| formula | space group | case | method | remark | result | experiment |
|---|---|---|---|---|---|---|
| Mo2VO6(001) surface | P4_2/mnm | slab thickness = 16.6 Å | DFT-r2SCAN | doubtful: the cell's symmetry or starting geometry may have kept it from a lower structure | density of states within about 0.2 eV of the Fermi level 0.278 states/eV per atom; spin polarisation near the Fermi level 25.57 %; largest spin moment on one atom 1.282 μB | - |
| Mn2AlSi | P4/mmm | - | DFT (LDA) | - | density of states within about 0.2 eV of the Fermi level 0.852 states/eV per atom; mean Fermi velocity 2.900 10⁵ m/s; spin polarisation near the Fermi level -77.67 %; largest spin moment on one atom 1.347 μB | - |
| Sr3CaZn2 | P4mm | (110) surface, 8.1 Å film | DFT-r2SCAN | doubtful | density of states within about 0.2 eV of the Fermi level 0.910 states/eV per atom | - |
| IrPt8(001) surface | I4/mmm | slab thickness = 5.8 Å | DFT-r2SCAN | - | density of states within about 0.2 eV of the Fermi level 1.545 states/eV per atom | - |
| MnCo(10-10) surface | P-3m1 | slab thickness = 4.2 Å | DFT-PBEsol | doubtful | density of states within about 0.2 eV of the Fermi level 1.431 states/eV per atom; spin polarisation near the Fermi level -14.30 %; largest spin moment on one atom 2.021 μB | - |
| TiAu2Al(110) surface | P4/mmm | slab thickness = 4.3 Å | DFT-r2SCAN | doubtful | density of states within about 0.2 eV of the Fermi level 0.624 states/eV per atom; spin polarisation near the Fermi level -7.82 % | - |
| Pd2Bi(10-10) surface | P-62m | slab thickness = 20.0 Å | DFT-r2SCAN | - | density of states within about 0.2 eV of the Fermi level 0.480 states/eV per atom | - |
| Ba2As(110) surface | Fm-3m | slab thickness = 13.6 Å | r²SCAN+SOC | - | density of states within about 0.2 eV of the Fermi level 0.720 states/eV per atom | - |
| Mg3PtAl3Ge2 | P-62m | (10-10) surface, 5.8 Å film | DFT (LDA) | - | density of states within about 0.2 eV of the Fermi level 0.404 states/eV per atom | - |
| Sc3AsS2 | P-3m1 | (10-10) surface, 6.4 Å film | DFT-r2SCAN | - | density of states within about 0.2 eV of the Fermi level 0.432 states/eV per atom | - |
| Mg2MnPd3 | P-3m1 | (10-10) surface, 11.4 Å film | DFT-HSE06 | not the ground state | density of states within about 0.2 eV of the Fermi level 0.296 states/eV per atom | - |
| YRhGa(010) surface | Pnma | slab thickness = 8.5 Å | r²SCAN+SOC | - | density of states within about 0.2 eV of the Fermi level 0.672 states/eV per atom | - |
| rock-salt neptunium mononitride | - | - | DFT-r2SCAN | - | density of states within about 0.2 eV of the Fermi level 1.502 states/eV per atom; mean Fermi velocity 1.991 10⁵ m/s; spin polarisation near the Fermi level 61.32 %; largest spin moment on one atom 3.269 μB | ordered moment = 1.4 μB (for Np) |
| Sr5Si4(010) surface | C2/m | slab thickness = 4.8 Å | DFT-PBEsol | - | density of states within about 0.2 eV of the Fermi level 0.646 states/eV per atom | - |
| Pt4CuGa(100) surface | C2/m | slab thickness = 5.5 Å | DFT-HSE06 | - | density of states within about 0.2 eV of the Fermi level 0.389 states/eV per atom | - |
| YWC2(110) surface | Pnma | slab thickness = 4.3 Å | WC | - | density of states within about 0.2 eV of the Fermi level 0.304 states/eV per atom | - |
| fcc zirconium(110) surface | - | slab thickness = 11.0 Å | PBEsol+SOC | - | density of states within about 0.2 eV of the Fermi level 1.529 states/eV per atom | - |
| Pt6Ag5(100) surface | C2/m | slab thickness = 22.1 Å | DFT-HSE06 | - | density of states within about 0.2 eV of the Fermi level 0.472 states/eV per atom | - |
| RhNi4Al5 | P4/mmm | (110) surface, 6.1 Å film | DFT-HSE06 | - | density of states within about 0.2 eV of the Fermi level 0.346 states/eV per atom | - |
| Tc2P3 | C2/m | - | r²SCAN+SOC | - | density of states within about 0.2 eV of the Fermi level 0.261 states/eV per atom | - |
| Ta3Mo5 | I4/mmm | - | DFT-r2SCAN | - | density of states within about 0.2 eV of the Fermi level 0.499 states/eV per atom | - |
| ZrMoSi | Pnma | (001) surface, 8.2 Å film | MS-B86bl | - | density of states within about 0.2 eV of the Fermi level 0.690 states/eV per atom | - |
| Ir3Se2Te4(100) surface | C2/m | slab thickness = 9.7 Å | DFT-PBEsol | - | density of states within about 0.2 eV of the Fermi level 0.543 states/eV per atom | - |
| Nb2VWC3(11-20) surface | R3m | slab thickness = 4.6 Å | r²SCAN+SOC | - | density of states within about 0.2 eV of the Fermi level 0.690 states/eV per atom | - |
| LuAuSi | P-6m2 | (11-20) surface, 6.4 Å film | BEEF-vdW | doubtful | density of states within about 0.2 eV of the Fermi level 0.373 states/eV per atom | - |
| IrRhNi2Al4(110) surface | P4/mmm | slab thickness = 6.2 Å | DFT (LDA) | doubtful | density of states within about 0.2 eV of the Fermi level 0.491 states/eV per atom | - |
| La2CuZnSi2(11-20) surface | P-6m2 | slab thickness = 8.3 Å | DFT-PBEsol | - | density of states within about 0.2 eV of the Fermi level 0.763 states/eV per atom | - |
| Hf4Sb2AsP | P-3m1 | - | optB88-vdW | - | density of states within about 0.2 eV of the Fermi level 0.224 states/eV per atom | - |
| Mg3ZnIn | C2/m | - | DFT-HSE06 | doubtful | density of states within about 0.2 eV of the Fermi level 0.293 states/eV per atom | - |
| ScRu2Bi(110) surface | Fm-3m | slab thickness = 9.1 Å | DFT-PBEsol | doubtful | density of states within about 0.2 eV of the Fermi level 0.764 states/eV per atom | - |
| LaRhNiSnAs(100) surface | P4/nmm | slab thickness = 8.6 Å | r²SCAN+rVV10 | - | density of states within about 0.2 eV of the Fermi level 0.725 states/eV per atom | - |
| La4AuAg2Ga(10-10) surface | R-3m | slab thickness = 6.1 Å | SG4 | - | density of states within about 0.2 eV of the Fermi level 0.863 states/eV per atom | - |